Simulation summary

Ge1 Si7 Sn4 (Cm) | PET-OMat-S (machine-learned potential) | frequency of the lowest Γ-point optical mode (negative values denote imaginary frequencies): 34.86 cm^-1
ε-Ti2N (P42/mnm), +1.5% uniaxial strain along [100] | GGA-PBE | frequency of the lowest Γ-point optical mode (negative values denote imaginary frequencies): 80.26 cm^-1
ordered Sn$_{0.5}$Ge$_{0.5}$S (Pmn2$_1$), pressurized to 8 GPa | rVV10 | frequency of the lowest Γ-point optical mode (negative values denote imaginary frequencies): 50.14 cm^-1
hcp ruthenium, under biaxial strain of +0.75% in the (0001) plane | PET-MAD-S 1.6 (machine-learned potential) | frequency of the lowest Γ-point optical mode (negative values denote imaginary frequencies): 186.5 cm^-1
Al1 Ga5 Se6, two-dimensional crystal, in-plane ε$_{xx}$ = ε$_{yy}$ = +0.75% | PET-MAD-S 1.6+D3(BJ) (machine-learned potential) | frequency of the lowest Γ-point optical mode (negative values denote imaginary frequencies): 55.23 cm^-1
beta′-NbRu, -1% axial strain in the [110] direction | GGA-PBEsol | frequency of the lowest Γ-point optical mode (negative values denote imaginary frequencies): 137.5 cm^-1
AlSi2TaO8 (I-4m2) | LDA | frequency of the lowest Γ-point optical mode (negative values denote imaginary frequencies): 48.48 cm^-1 | average high-frequency dielectric constant: 4.118 | mean long-wavelength refractive index: 2.029 | Δn (n$_e$ − n$_o$): 0.078
B1 calcium selenide, [001]–[110] shear strain: +3.38% | GGA-PBEsol | frequency of the lowest Γ-point optical mode (negative values denote imaginary frequencies): 179.8 cm^-1 | average high-frequency dielectric constant: 5.849 | mean long-wavelength refractive index: 2.418; vs lab value: unstrained CaSe (B1, Fm-3m): refractive index 2.274 (at 589 nm); unstrained CaSe (rock-salt, Fm-3m): electronic permittivity 5.1